DFT results

We ran WC on TiZr$_{2}$Si$_{2}$ (space group P4/mbm, No. 127) (in the unit cell of TiTa$_{2}$Si$_{2}$) and found that its computed E$_{g}$ is 0.00 eV.